First-principles data

Task: estimate the hybrid DFT (HSE06) result for Al3 Cd2 Mg1 Sc6 (C2/m).
Answer: D(E) averaged from about 0.4 eV below to about 0.4 eV above EF 0.505 states/eV per atom

Q: What does DFT (PBEsol) give for Cr3S4 (R-3)?
A: The D(E) averaged from about 0.4 eV below to about 0.4 eV above EF is 0.632 states/eV per atom.

Task: estimate the optB88-vdW result for Mn4 Pb1 Sc4 Si3 (I4mm) (FM ordering).
Answer: D(E) averaged from about 0.4 eV below to about 0.4 eV above EF 0.811 states/eV per atom, spin polarization around the Fermi energy -13.56 % and maximum site-projected spin moment 2.041 μB

Task: estimate the DFT (r2SCAN) result for C5 Ti2 W1 Zr2 (R-3m).
Answer: D(E) averaged from about 0.4 eV below to about 0.4 eV above EF 0.228 states/eV per atom

Q: What does DFT (r2SCAN) give for Ag1 Ge2 Te3 (C2/m) (ordered Immm structure)?
A: The D(E) averaged from about 0.4 eV below to about 0.4 eV above EF is 0.400 states/eV per atom.

Q: What does r2SCAN+rVV10 give for Hf1 S1 Se2 Ta1 Te1 (Pm) (biaxially strained by -1.2% in the (001) plane)?
A: The D(E) averaged from about 0.4 eV below to about 0.4 eV above EF is 0.410 states/eV per atom, the total energy per atom referenced to zero strain is 3.279 meV per atom and the direction-averaged in-plane stress σip (positive for tension) is -1.911 GPa.

Q: What does DFT (PBEsol) give for FeNi8Cu2 (C2/m)?
A: The D(E) averaged from about 0.4 eV below to about 0.4 eV above EF is 1.148 states/eV per atom, the spin polarization around the Fermi energy is -48.87 % and the maximum site-projected spin moment is 2.730 μB.

Q: What does optB88-vdW give for ordered Ta0.5Nb0.5C (P2/m) (ordered P2/m structure)?
A: The D(E) averaged from about 0.4 eV below to about 0.4 eV above EF is 0.339 states/eV per atom.